Computed values

Calculations on the (100) HfCo$_{2}$Ga$_{5}$ surface [I4/mmm] (d$_{slab}$ = 3.9 Å) with GGA-PBEsol yield a calculated band gap of 0.0 eV.
With GGA-PBEsol, we obtain for the point defect Ta$_{\mathrm{Nb}}$ (site 2 of 5) in Nb$_{14}$MoIn [P4/mmm] (site fraction 1/28) a density of states within about 0.4 eV of the Fermi level of 1.058 states/eV per atom.
Calculations on U2OsAl3 [P63/mmc] with HSE (remark: doubtful: it includes the strain energy of another functional's geometry) yield a formation energy of -0.5 eV/atom.
With HSE, we obtain for Ti$_{2}$MoAl$_{3}$ [Cmmm] a calculated band gap of 0.0 eV.
Calculations on PdTa$_{2}$Te$_{6}$ [C2/m] with HSE yield a calculated band gap of 0.0 eV.
With PET-OMat-S (machine-learned potential), we obtain for the point defect Ni$_{\mathrm{Pd}}$ in LaPdAl$_{11}$ [C2/m] (site fraction 1/4) a substitution energy of 0.6 eV.
Calculations on the point defect V$_{\mathrm{Cs}}^{×}$ (6-fold site) in Cs$_{2}$AgCuO$_{4}$ [Amm2] (32-atom supercell, elemental reference states) with r²SCAN+rVV10 yield a formation energy of 4.5 eV.
Calculations on the point defect Mo$_{\mathrm{Te}}$ in InSiTe$_{3}$ [P-31m] (site fraction 1/18) with vdW-DF (remark: doubtful: the moment doesn't fit the electron count, so bands are partly filled on this k-mesh) yield a calculated gap between filled and empty levels of 0.000 eV.
Calculations on the point defect V$_{\mathrm{Co}}^{×}$ in Fe$_{6}$CoSi [P4/mmm] (32-atom supercell, elemental reference states) with r²SCAN yield a formation energy of 2.5 eV.
Calculations on the (001) VAu$_{8}$ surface [I4/mmm] (d$_{slab}$ = 6.0 Å) with HSE (remark: not the ground state; doubtful) yield a work function of 4.7 eV.
Calculations on the point defect V$_{\mathrm{Co}}^{×}$ (next to 6 Ag and 6 Co) in Co$_{2}$Ag$_{2}$Cu [R3m] (35-atom supercell, elemental reference states) with PET-OMat-S (machine-learned potential) yield a formation energy of 0.3 eV.
With AM05, we obtain for Cs$_{2}$VOF$_{5}$ [I4mm] (remark: doubtful) an electron effective mass of 9.03 m_e.
With GGA-PBEsol, we obtain for the (110) RhAu$_{2}$Zn$_{3}$ surface [P4/mmm] (d$_{slab}$ = 8.6 Å) (remark: doubtful) a density of states within about 0.2 eV of the Fermi level of 0.373 states/eV per atom.
Calculations on the point defect Hf$_{\mathrm{Cu}}$ in stannite Cu$_{2}$ZnGeSe$_{4}$ (site fraction 1/8) with r²SCAN yield a lattice constant a of 5.652 Å, a lattice constant c of 11.43 Å, a mean distance from the doped site to its 4 nearest neighbours of 2.524 Å and a change in volume per atom of 4.703 %.
With SevenNet-0 (machine-learned potential), we obtain for Ru$_{2}$RhCoAl$_{4}$ [R3m] a formation energy of -0.8 eV/atom.
With GGA-PBEsol, we obtain for the point defect V$_{\mathrm{N}}^{×}$ (next to 2 Ti and 4 Zr) in Zr$_{3}$TiN$_{4}$ [Cmmm] (supercell of 32 atoms) a density of states within about 0.4 eV of the Fermi level of 0.358 states/eV per atom.